Simulation summary

formula  space group  functional  absorption of a small sphere in water (400 to 700 nm) [μm²/μm³]  absorption of a small sphere in water (700 to 1350 nm) [μm²/μm³]
ZrV4Mo5  No. 123  DFT (r2SCAN)  11  3.6
Ti2Zn3Ga  Pmm2  DFT (r2SCAN)  15  5.4
SrRh4Sb12  No. 204  DFT (r2SCAN)  8.3  2.5
InGa2Al  P4/mmm  DFT (r2SCAN)  2.0  0.64